DFT results

HSE06@PBE gives the (010) surface of scotlandite (lead(II) sulfite) (5.3 Å thin film) a computed smallest valence-to-conduction band gap at the same k-point of 4.475 eV.